Simulation summary

With r²SCAN+rVV10, we obtain for a surface Al atom (bonded to F and 4 O, and to S of the adsorbate; 1.8 Å below the adsorbate-free surface's top heavy atom) beside intact adsorbed H2S on F-terminated amorphous Al<sub>2</sub>O<sub>3</sub> (7.2 F nm⁻²) (adsorbed at a surface density of 0.90 × 10¹⁴ per cm²) (remark: one small patch, and a learned potential made the glass; the surface is metastable, as it has a lower form; a bond of the surface opens) an aluminum–fluorine bond length of 1.82 Å, a smallest bonded Al–O distance of 1.83 Å, a longest Al–O bond of 2.09 Å and an aluminum–sulfur bond distance to the adsorbate of 2.49 Å.